With DFT-r2SCAN, we obtain for Rb3Sb3As4 [R3, #146] an enthalpy of formation of -0.36 eV per atom.